Computed values

[rev-vdW-DF2] substitutional Br at the Sc site 4.9 Å below the Al/Sc-terminated Al₃Sc(111) surface, off-site relaxation of Br: vertical position of Br above the clean surface's outermost atoms = -4.26 Å, off-site relaxation distance of bromine = 0.93 Å, shortest Br–Al distance = 2.55 Å, shortest Br–Sc distance = 3.04 Å, Br Bader charge = -1.20 e, largest shift in a host atom's position = 0.40 Å
[rev-vdW-DF2] substitutional Br at the Si site 5.0 Å below the Ni/Si-terminated NiSi(010) surface, indexed with b < a < c: vertical position of Br above the clean surface's outermost atoms = -4.90 Å, off-site relaxation distance of bromine = 0.14 Å, shortest Br–Ni distance = 2.33 Å, Br Bader charge = -0.31 e, largest shift in a host atom's position = 0.24 Å